Computed values

| formula | space group | case | method | D(E) averaged from about 0.4 eV below to about 0.4 eV above EF [states/eV per atom] | spin polarisation in the vicinity of the Fermi level [%] | total spin moment ms of the cell [μB] | largest atomic spin magnetic moment [μB] |
|---|---|---|---|---|---|---|---|
| MgScNi4 | F-43m | Co substituting for Ni, 1 in 16 | r²SCAN | 0.746 | -21.45 | 3.54 | 1.718 |